Simulation summary

Calculations on Ga3AlPAs3 [R3m] (at 2 GPa) with B3PW91 yield a calculated E_gap of 2.31 eV.

Calculations on InAlMo2O8 [P-3m1] with GGA-PBEsol yield a calculated E_gap of 3.17 eV.

With r²SCAN, we obtain for intermetallic FeCd2Ag [P4/mmm, #123] a calculated E_gap of 0.00 eV.

With HSEsol, we obtain for LaPdSb (lanthanum palladium antimonide) [F-43m, #216] a calculated E_gap of 0.60 eV.

Calculations on TiO (titanium oxide) [P-62m, #189] ((0001) in-plane biaxial strain of +3%) with LDA yield a calculated E_gap of 0.00 eV.

With HISS, we obtain for Ca5SSe4 [Immm] a calculated E_gap of 3.47 eV.

Calculations on CsZnAs (cesium zinc arsenide) [C2/m, #12] with HSE yield a calculated E_gap of 1.70 eV.

With GGA-PBEsol, we obtain for intermetallic CaLi2Zn2 [I4/mmm, #139] (in the CaCu2Zn2 lattice) a calculated E_gap of 0.00 eV.